Simulation summary

Crystal  Symmetry  Case  Theory  Remark  Result
Si3H8 adsorbate on Si-terminated Mo3Si(110) bearing 5.9 I atoms nm⁻²  -  1.35 nm² cell  RPBE//rev-vdW-DF2  a rough estimate, and no saddle  energy barrier for the molecule to penetrate the adlayer, relative to the gas phase 2.30 eV
the reaction cyclo[CH2CH2CH2CH2CH2]* → cyclo[CH2CH2CH2CH2CH]* + H* on Pt(111)  -  -  rev-vdW-DF2  -  length of the breaking C-H bond in the transition state 1.56 Å; absolute value of the transition-state imaginary frequency, frozen slab 886 1/cm; q_Bader(ads) at the TS 0.21 e; ΔZPE‡ (forward) -0.09 eV
cleavage of SiH3CH3* into SiH2CH3* + H* on a TaSi2(10-12) slab terminated by Si and pre-covered by 7.9 CH3 per nm²  -  1.53 nm² cell  harmonic transition-state theory on RPBE//rev-vdW-DF2  the surface itself rearranges; the layer rearranges into a lower form than its reference; an adsorbed state may be short-lived; the layer has a lower arrangement that the search missed; counts from the reactant's rearranged layer; the top may be too high, as its layer is in a higher form than the reactant's; only an estimate, as no saddle converged; the reactant is unbound in this method, so this means little  log10 k_fwd (s⁻¹) at 200 °C 10.5; log10 k_fwd (s⁻¹) at 300 °C 10.9; log10 k_fwd (s⁻¹) at 400 °C 11.2
reaction CH3OH* → CH3* + OH* on Ru(0001) precovered with 2.9 tmm per nm²  -  1.02 nm² cell, tmm: trimethylenemethane  optB88-vdW//rev-vdW-DF2  not checked against measurements  surface reaction energy ΔE, each adsorbate in its own cell -0.37 eV
Cl/GaAs(110) with 11.8 Cl atoms nm⁻² adsorbed on the originally clean surface  -  removal of one surface atom as AsCl3(g), 1.35 nm² cell  HSE06//r2SCAN+rVV10  not checked against measurements; a rebuilt layer, which a real surface needn't reach; an upper bound  E_rem, lowest value among the sites found, any ligands sourced from the surface 1.76 eV
the gas-phase dissociative electron attachment e⁻ + LaCl2(NHtBu) → LaCl2⁻ + NHtBu  -  -  PBE0-D3(BJ)//ωB97X-D3(BJ)  not checked against measurements  0 K thermochemical threshold energy 2.76 eV
CH3CH(CH3)OH adsorbed on Ir(111) precovered with 3.1 acac per nm²  -  1.61 nm² cell, acac: acetylacetonate  rev-vdW-DF2  the layer has a lower arrangement that the search missed; the search may have missed a lower arrangement of the layer  C–C bond length in the adsorbate 1.52 Å; r(C–O) within the adsorbate 1.47 Å
a-GaZnO (Ga:Zn = 1:2)  -  Zn atom (bonded to 4 O at 1.97 to 2.00 Å), defect-free, quenched sample 6  LAK on r2SCAN geometries  such values missed their lab check; a learned potential made the glass  electric quadrupole interaction constant C_Q(⁶⁷Zn) -13.9 MHz
a-InGaO (In:Ga = 1:1)  -  O atom (neighbours Ga at 1.80 Å (which has 4 O), In at 2.07 Å (6 O), In at 2.20 Å (4 O); 2.87 Å from the defect) at an O vacancy with one H 2.6 Å away (charge -1; as H on metal; the missing O was bonded to 2 In and 1 Ga; the metals nearest to the vacant site are Ga at 1.6 Å, In at 1.9 Å, In at 2.0 Å, Ga at 3.6 Å and In at 3.7 Å)  LAK ΔSCF on r2SCAN geometries  not checked against measurements; a learned potential made the glass; metals trap two of the electrons, and in HSE06 such forms are almost never as stable as charge +1; without the cell's charged background, about 0.2 eV higher per unit of positive charge  O 1s core-level binding energy shift relative to the O average in the defect-free film 0.17 eV
sinoite (Si2N2O)  -  complex of a N-on-O antisite defect and a N-on-O antisite defect, charge +1, spin 1/2, about Cs symmetry, nucleus: Si with 1 O at 1.62 Å and 3 N at 1.72 to 1.75 Å, 5.59 Å from the atom with the most spin, mean of 2 alike  r2SCAN on HSE06 geometries  -  spin density integrated over the atom's Voronoi cell 0.001 electrons
m-HfO2  -  complex of a Ba-for-Hf substitution and an interstitial Cu atom, charge +1, spin 1, about C1 symmetry, nucleus: O with 1 O at 2.04 Å and 4 Hf at 2.14 to 2.75 Å, 4.88 Å from the atom with the most spin  DD-PBE0 on HSE06 geometries  -  Fermi contact hyperfine coupling a_iso of ¹⁷O -39.7 MHz; anisotropic ¹⁷O hyperfine coupling constant b (A∥ = a + 2b) -42.4 MHz; CQ(¹⁷O) -7.12 MHz; spin density integrated over the atom's Voronoi cell 0.509 electrons
rock-salt MgO  -  complex of a N-for-O substitution and a Mg vacancy, charge +1, spin 1, about Cs symmetry, nucleus: O with 6 Mg at 2.07 to 2.15 Å, 3.95 Å from the atom with the most spin, mean of 2 alike  PBEsol on HSE06 geometries  -  Fermi contact hyperfine coupling a_iso of ¹⁷O -0.69 MHz; anisotropic ¹⁷O hyperfine coupling constant b (A∥ = a + 2b) -0.50 MHz; CQ(¹⁷O) 0.53 MHz; spin density integrated over the atom's Voronoi cell 0.005 electrons
magnesium zinc selenide MgZn7Se8  F-43m  Ta-for-Zn substitution, an ordered alloy, on the 4b site with 4 Se neighbours at a mean 2.47 Å, in the growth that favours it most, with chemical potentials relative to the elements of -0.07 eV for Ta and -0.24 eV for Zn  r2SCAN with HSE06 band edges  an unsure finite-size correction; not checked against measurements  formation energy at the VBM for charge state +3 -0.78 eV
Si(100)-(2×1), with one Cl on each dimer atom  -  etch step (*Si)2(*SiCl)SiCl + F(g) → (*Si)2SiClF + *SiCl• (F• breaking the Si-Si dimer bond), 1.18 nm² cell  r2SCAN+rVV10  -  product-state length of the new Si-F bond 1.61 Å
amorphous In-Ga-Zn oxide (In:Ga:Zn = 2:3:1)  -  O atom (bonded to 1 In, 1 Ga and 1 Zn; 2.80 Å from the defect) at an O vacancy holding two H (charge +2; as one H on metal and a hydroxyl; the missing O was bonded to 1 In and 2 Ga; nearest metals Ga at 1.9 Å, In at 1.9 Å, Ga at 3.1 Å, Ga at 3.2 Å and Ga at 3.6 Å)  HSE06 on r2SCAN geometries  such values missed their lab check; a learned potential made the glass; includes a lasting rearrangement of the glass  ¹⁷O quadrupole coupling C_Q (eQV_zz/h) 5.48 MHz
amorphous SiO2 with 4.1 OH per nm²  -  band of the antisymmetric Si-C stretch of CH3 bonded to Si (mixed with the rock of CH3 bonded to Si; skeletal bend at Si bonded to two C, N and O; one mode per cell) at the reacting site after the step O-H* + SiMe3(NEt2) → O-SiMe2(NEt2)* + CH4, 1.5 nm² cell  DFT-PBEsol  not checked against measurements; one small patch, and a learned potential made the glass; the product may have lower forms  out-of-plane IR intensity per cell 0.5 km/mol